First-principles data

Formula; Symmetry; Case; Functional; Result
xanthiosite (Ni3(AsO4)2); P21/c; gap: own, wavelength: 589, thickness: 50; r²SCAN+U with independent particles and r²SCAN+U's gap; "difference in optical absorption threshold between polarizations 0.22 eV; optical absorption coefficient α at 589 nm 0.00 per μm; maximum theoretical power conversion efficiency (PCE) of a solar absorber layer 50 nm thick 0.0 %; ε_∞ (IPA) 3.96; V_d 23.5"
YNi4B; P6/mmm; -; Meep, on r²SCAN; "wire-grid polarizer extinction ratio at 193 nm 15.8 dB; optical transmission through the wire-grid polarizer (WGP) at 193 nm 26 %"
LiV2N3; C2/m; -; r²SCAN; incompressibility 236 GPa
Ag2P3; C2/m; -; DD-r²SCANH with spin-orbit coupling; calculated E_gap 0.98 eV